Al(C2H5)F2 surface species on a NiAl(100) slab with aluminum termination by optB88-vdW//rev-vdW-DF2 (remark: the same calculation in rev-vdW-DF2 missed its lab check on binding energies) -> harmonic free energy of adsorption at 10 Pa (200 °C) -1.28 eV, harmonic free energy of adsorption at 10 Pa (300 °C) -1.00 eV, harmonic free energy of adsorption at 10 Pa (400 °C) -0.73 eV
AlH(CH3)2 surface species on a Ni2Al3(10-11) slab with aluminum termination by rev-vdW-DF2 (remark: this method missed its lab check on binding energies) -> harmonic free energy of adsorption at 10 Pa (200 °C) -0.53 eV, harmonic free energy of adsorption at 10 Pa (300 °C) -0.27 eV, harmonic free energy of adsorption at 10 Pa (400 °C) -0.02 eV